DFT results

## sodium nickel silicide (NaNi2Si2) (I4/mmm, #139), (103) surface plane, no spin
r²SCAN results
electron work function: 4.0 eV

## LuSi (lutetium monosilicide) (Cmcm, #63), (111) surface plane
PBE results
electron work function: 3.8 eV

## Sc-Ag-Al compound ScAg2Al (Fm-3m, #225), (110) surface plane
r2SCAN+rVV10 results
electron work function: 4.0 eV

## calcium magnesium palladium silicide (CaMg2PdSi) (I4/mmm, #139), (001) surface plane
r²SCAN results
electron work function: 2.6 eV